[r2SCAN meta-GGA] TiMoAs2 (No. 11): atomic volume = 16.8 Å^3/atom